Q: What does GGA-PBEsol give for polar orthorhombic (Pca21) HfO2 with Gd on 3.12% of the cation sites and Nb on 3.12% of the cation sites (stress-free, one quasi-random Hf30GdNbO64 cell)?
A: The ⟨ε^S⟩, static relative permittivity is 23.0, the static dielectric constant along the long a axis at fixed strain is 20.6, the b-axis static k value at fixed strain is 25.5 and the static relative permittivity ε_r along the polar c-axis at constant strain is 23.0.

Task: estimate the HSE result for polar orthorhombic HfO2 with both Sn substitution (6.25% of cation sites) and uncompensated O-site vacancies (1.56% of O sites) (σ = 0, single SQS configuration, Hf30Sn2O63) (remark: not checked against measurements).
Answer: ⟨ε^S⟩, static relative permittivity 21.5, orientationally averaged ε_∞ 4.50, static dielectric constant along the long a axis at fixed strain 18.9, b-axis static k value at fixed strain 22.8 and static relative permittivity ε_r along the polar c-axis at constant strain 22.9

Q: What does LDA give for Al-substituted m-phase HfO2 (P21/c) with an Al cation fraction of 6.25% and a compensating O-vacancy fraction of 1.56% (-1% biaxial strain relative to the polar phase's (001) plane, lowest-energy orientation for this phase, one Hf30Al2O63 SQS cell) (remark: not checked against measurements)?
A: The ⟨ε^S⟩, static relative permittivity is 17.2, the static permittivity normal to the film at fixed strain, with its long axis along the film's normal and its twofold axis in the film's plane is 15.0, the orientationally averaged ε_∞ is 4.91, the minimum principal value of the static relative permittivity tensor at fixed strain is 14.5, the intermediate principal static dielectric constant (strain-clamped) is 18.4 and the highest principal static relative permittivity at constant strain is 18.8.

Task: estimate the GGA-PBEsol result for a perovskite cell of 8 SrTiO3 units with 4 of its strontium atoms replaced by calcium (one quasi-random cell, (001) film at -3% biaxial strain, space group P42mc, pseudocubic axes a ≤ b, single domain at 0 K and fixed strain) (remark: the same calculation in r2SCAN+rVV10 missed its lab check; the perovskite cell's tilts and polarity may come from its cation order; for one orientation of the dopants; the cell is polar, so this may be a frozen ferroelectric's response; omits the quantum motion that keeps real SrTiO3 non-polar).
Answer: directionally averaged static relative permittivity ε_r 44.3, out-of-plane static κ 27.2, zero-frequency relative permittivity along a 52.9, static dielectric tensor component ε_bb 52.9 and static ε_r along c 27.2

Q: What does HSE give for polar orthorhombic (Pca21) ZrO2 with Y on 12.5% of the cation sites and W on 6.25% of the cation sites (σ = 0, single SQS configuration, Zr26Y4W2O64)?
A: The ⟨ε^S⟩, static relative permittivity is 26.4, the static dielectric constant along the long a axis at fixed strain is 21.1, the b-axis static k value at fixed strain is 29.6 and the static relative permittivity ε_r along the polar c-axis at constant strain is 28.5.

Q: What does HSE give for tetragonal (P42/nmc) HfO2:Nd with Nd at a cation-site fraction of 6.25% and compensating V_O at an O-site fraction of 1.56% (σ = 0, single SQS configuration, Hf30Nd2O63) (remark: the same calculation in r2SCAN+rVV10 missed its lab check; the tetragonal cell is distorted, and is tetragonal only on average)?
A: The ⟨ε^S⟩, static relative permittivity is 37.7, the minimum principal value of the static relative permittivity tensor at fixed strain is 23.7, the intermediate principal static dielectric constant (strain-clamped) is 33.0 and the highest principal static relative permittivity at constant strain is 56.6.

Task: estimate the r2SCAN+rVV10 with PBEsol's Born charges and ε∞ result for TiO2 rutile with mixed substitutional and interstitial Ga doping (3 Ti-site Ga and 1 Ga_i per 12 f.u.) (lowest-energy configuration found, relaxed to zero stress, space group P1, ideal rutile axes with a ≤ b, single domain at 0 K and constant strain) (remark: this method missed its lab check; the rutile cell can't hold a distortion that may lower it; undoped rutile TiO2 comes out much too soft).
Answer: directionally averaged static relative permittivity ε_r 64.6, zero-frequency relative permittivity along a 56.3, static dielectric tensor component ε_bb 56.2 and static ε_r along c 81.1

Task: estimate the r²SCAN result for polar orthorhombic (Pca21) Hf0.5Zr0.5O2 with Si on 6.25% of the cation sites ((001) film at -2% biaxial strain, one quasi-random Hf15Zr15Si2O64 cell) (remark: not checked against measurements).
Answer: ⟨ε^S⟩, static relative permittivity 24.2, static dielectric constant normal to the film at fixed strain 29.0, orientationally averaged ε_∞ 4.77, static dielectric constant along the long a axis at fixed strain 18.4, b-axis static k value at fixed strain 25.1 and static relative permittivity ε_r along the polar c-axis at constant strain 29.0